formula & symmetry & functional & result \\
\hline
Nb2RhZn & Pmmm & r²SCAN & Nb 4d orbital occupancy per atom 4.4; mean energy of the filled niobium 4d states measured from the Fermi level -2.21 eV; Rh 4d orbital occupancy per atom 8.3; mean energy of the filled rhodium 4d states measured from the Fermi level -2.98 eV; Zn 3d orbital occupancy per atom 9.9; mean energy of the filled zinc 3d states measured from the Fermi level -7.32 eV \\
rhombohedral Tl4Y3PaTe8 & No. 166 & r2SCAN+rVV10 & calculated band gap including spin-orbit coupling 0.00 eV \\